r²SCAN predicts that Sc2FeAl8 (P4/mmm) has a mean atomic volume of 16.6 Å³ per atom. r²SCAN predicts that ordered Ba0.8Ca0.2TiO3 (#123) has an ab-plane effective electron mass of 0.69 m₀ and an effective mass of electrons along the crystallographic c axis of 0.90 m₀. r²SCAN predicts that Ga3 Sc1 Zr1 (#63) has a mean imaginary part of the interband dielectric function from 800 to 2500 nm of 24. r²SCAN gives Ba2Pd4Sn3As (P-4m2) a hyperbolic bandwidth of 0.00 eV and a mean imaginary part of the interband dielectric function from 800 to 2500 nm of 38.